Simulation summary

| Crystal | Space group | System | Functional | Remark | Substitution energy [eV] |
|---|---|---|---|---|---|
| zinc-blende CdS | F-43m | N substituting for S, 1 in 16 | PBE | doubtful | 3.87 |
| ordered In0.5Al0.5N | P3m1, no. 156 | carbon on the nitrogen site (next to 3 Al and 1 In), 1 in 18 | WC | doubtful: it includes the strain energy of another functional's geometry | 3.84 |
| TaN | P-6m2 | Nb substituting for Ta, under -2.4% of biaxial strain in the (0001) plane, 1 in 18 | r²SCAN+SOC | - | 0.01 |
| rutile VO2 | P42/mnm | Cr substituting for V, 1 in 8 | PBEsol | - | 1.27 |
| zinc metasilicate (ZnSiO3) | R32, no. 155 | copper on the zinc site, 1 in 8 | PET-OMat-S (machine-learned potential) | - | 2.12 |
| Zn2SnGeO6 | R3, no. 146 | gallium on the germanium site, 1 in 4 | PBE | - | 1.11 |
| alpha-alumina | - | tungsten on the aluminum site, 1 in 16 | PBE | - | 6.77 |
| Al4TeSeS2 | P3m1, no. 156 | tin on the aluminum site (site 3 of 4), 1 in 16 | PBE+D3(BJ) | doubtful | 0.96 |
| Ru4GeSi3 | R3 | Ir substituting for Ru (next to 1 Ge, 6 Ru and 6 Si), 1 in 16 | MS2 | doubtful: it includes the strain energy of another functional's geometry | 0.35 |
| N-phase sodium niobate | - | titanium on the niobium site, 1 in 8 | MACE-MPA-0 (machine-learned potential) | - | 0.55 |
| TaWS3Se | P3m1, no. 156 | arsenic on the selenium site, 1 in 4 | rev-vdW-DF2 | doubtful: it includes the strain energy of another functional's geometry | 1.62 |
| NbSiC2 | P63mc, no. 186 | gallium on the silicon site, 1 in 8 | PBE | doubtful: it includes the strain energy of another functional's geometry | 0.72 |
| CaIn2 | P63/mmc, no. 194 | strontium on the calcium site, 1 in 12 | PET-OMAD-S (machine-learned potential) | - | 0.00 |
| 3R-MoSe2 | R3m | P substituting for Se (site 1 of 2), under -0.75% of biaxial strain in the (0001) plane, 1 in 24 | PBE+D3(BJ) | - | 1.16 |
| Li2HfMoO6 | R3 | W substituting for Mo, 1 in 4 | r2SCAN | doubtful: it includes the strain energy of another functional's geometry | -0.84 |
| TiNiSi2 | Pmmm, no. 47 | iron on the nickel site, 1 in 8 | PET-OMat-S (machine-learned potential) | - | 0.48 |
| SnSi4C2Ge3 | Cm, no. 8 | bismuth on the germanium site (site 3 of 3), 1 in 9 | PBEsol | - | 1.55 |
| cesium aluminate (CsAlO2) | Fd-3m, no. 227 | germanium on the aluminum site, 1 in 8 | BLYP | doubtful: it includes the strain energy of another functional's geometry | 6.86 |
| Si5C3Ge2 | Cm, no. 8 | bismuth on the silicon site (site 5 of 5), 1 in 15 | PET-MAD-S 1.6 (machine-learned potential) | - | 2.82 |
| Al3InGa2P3As3 | Cm, no. 8 | silicon on the phosphorus site (site 1 of 2), 1 in 9 | r2SCAN | doubtful: it includes the strain energy of another functional's geometry | 2.26 |
| CoNi3Si8 | Pm-3m, no. 221 | silver on the nickel site, 1 in 6 | rSCAN | doubtful: it includes the strain energy of another functional's geometry | 3.97 |
| 3R-copper indium oxide | - | silicon on the indium site, 1 in 7 | r²SCAN+rVV10 | - | -1.18 |
| ZrTiP2Cl2 | - | Bi substituting for Ti in a sheet, 1 in 6 | r2SCAN | - | 3.00 |
| hexagonal magnesium diboride | - | gallium on the magnesium site, 1 in 8 | MACE-MPA-0 (machine-learned potential) | - | 1.22 |
| Hf2GaSb3 | P-4m2, no. 115 | germanium on the gallium site, 1 in 4 | PBE | doubtful: it includes the strain energy of another functional's geometry | 0.09 |
| phenacite-type germanium nitride | - | oxygen on the nitrogen site (site 2 of 2), 1 in 16 | SevenNet-0 (machine-learned potential) | - | -1.39 |
| ordered Ge1.5Si1.5N4 | Imm2, no. 44 | bismuth on the germanium site (4-fold site), 1 in 6 | r2SCAN | - | 5.14 |
| Sc3InGa2N6 | Cm | Hg substituting for In, 1 in 4 | PBEsol | - | 3.11 |
| InAl3C3 | P-6m2, no. 187 | tin on the indium site, 1 in 4 | MACE-MPA-0 (machine-learned potential) | - | -0.31 |
| dolomite-type SrB2SnO6 | - | bismuth on the tin site, 1 in 4 | r²SCAN+rVV10 | - | 3.27 |
| W2AlGaB2 | C2, no. 5 | zinc on the aluminum site, 1 in 5 | r2SCAN | - | 0.47 |
| Na4Au2CSe | Amm2, no. 38 | tellurium on the selenium site, 1 in 4 | LDA | doubtful: it includes the strain energy of another functional's geometry | 0.64 |